First-principles data

InGaZnO4 in the amorphous state, O atom (bonded to 2 Ga and 1 Zn; 1.90 Å from the defect) at interstitial H (charge -1; as a hydroxyl; nearest metals Ga at 2.3 Å, Ga at 2.4 Å, Ga at 2.7 Å, Zn at 2.7 Å and Zn at 2.7 Å) by LAK on r²SCAN geometries (remark: such values missed their lab check; a learned potential made the glass; the structure isn't a minimum in HSE06; it may ionize in a larger cell; metals trap two of the electrons, and in HSE06 such forms are almost never as stable as charge +1; includes a lasting rearrangement of the glass; the sign means little, as η is near 1) → ¹⁷O quadrupolar coupling constant C_Q 4.74 MHz
Si substituting for Al at the coincidence interface of RuAl(110) with Ta-terminated WC-type TaN(0001), Γ = 1/1.51 atoms/nm², 6:10 interface supercell, twisted by 24.7°, TaN lattice strained 1.6% and -0.5% by r2SCAN meta-GGA (remark: this method missed its lab check; an idealized interface, with no sites tried inside the TaN; the host has moments that may be an artifact; may not be fully relaxed; the conductor would break within itself first) → solute-induced change in the work of separation per solute atom in the Rice-Wang model, solute on the RuAl side after fracture (negative = embrittling) 0.10 eV, change in work of separation per unit area, solute on the RuAl fracture surface 0.01 J m⁻²